When rhombohedral Sc₂Au₄ZnGa (space group R3̄m, no. 166) is calculated with HSE (remark: doubtful: it includes the strain energy of another functional's geometry), the formation energy is -0.6 eV per atom.
When Cu2HgGeS2Se2 (space group P1) is calculated with GGA-PBEsol, the volume is 21 Å³ per atom.